The point defect Ge_Au in Au in #225 (sublattice concentration 1/27) was studied in DFT (PBEsol) (remark: doubtful), where its density of electronic states g(E) within roughly 0.4 eV on either side of the Fermi level equals 0.279 states/eV per atom.